Calculated properties

C5H12O4 (space group I-4)
functional: SCAN
electron effective mass m*: 0.82 m0

calcite-type InBO3 (space group R-3c), uniaxial strain ε = +2% along [1-100]
functional: LDA
electron effective mass m*: 0.44 m0

Mo1 N4 Na2 Si1 (space group I-4)
functional: r²SCAN
electron effective mass m*: 1.55 m0

Cd1 H12 O9 Te1 (space group R3), at p = 3 GPa
functional: PBEsol
electron effective mass m*: 1.77 m0

RbK2Tl3I6 (space group C2/m)
functional: HSE06
electron effective mass m*: 0.42 m0

Ag1 As2 K5 (space group R-3m)
functional: HSE06
electron effective mass m*: 0.20 m0

Cl6 Pt1 S2 (space group P-1), at p = 2 GPa
functional: r2SCAN+rVV10
electron effective mass m*: 0.71 m0

Al2 In3 P1 Sb4 (space group Cm)
functional: r²SCAN
electron effective mass m*: 0.07 m0